Computed values

LaYScAlO$_6$ (R3, #146), biaxially strained by +0.8% in the (0001) plane by PBEsol => static relative permittivity 25.1
wolframite indium tantalate (P2/c, #13), ε_[100] = -3%, uniaxial by PBEsol => static relative permittivity 17.7
Na$_2$ZnSiSe$_4$ (I-42m, #121) by PBEsol => static relative permittivity 8.0
AgScS2 (P3m1) by PBEsol => static relative permittivity 18.4